DFT results

MgLaY [I4mm, No. 107] by HSEsol → calculated band gap 0.0 eV
BaHfWN4 [P21/m] by HSE06 → calculated band gap 3.0 eV
TaVSi(001) surface [Pnma, No. 62], 15.7 Å thick by LDA → calculated band gap 0.0 eV
Mg3BN3 [P4/mmm] by HSE06 → calculated band gap 1.4 eV
Mg2PdAu8(001) surface [C2/m, No. 12], 12.4 Å thick by PBEsol → calculated band gap 0.0 eV
La5Ir2Zn5 [C2/m], (100) surface, 17.2 Å film by HSE06 → calculated band gap 0.0 eV
Pb3SnSe4 [I4/mmm, No. 139] by HISS → calculated band gap 0.3 eV
D019 WIr3(0001) surface, 6.6 Å thick by BLYP → calculated band gap 0.0 eV
Sr2LuNbO6 [P21/c, No. 14] by PBEsol → calculated band gap 3.2 eV
KNaTeBr6 [P312, No. 149] by PBEsol → calculated band gap 2.6 eV
Zr2Ta2Rh [I4/mmm], (101) surface, 13.0 Å film by r2SCAN+D3(BJ) → calculated band gap 0.0 eV
Cd3SeTe2(010) surface [Cc, No. 9], 20.2 Å thick by SOGGA → calculated band gap 0.9 eV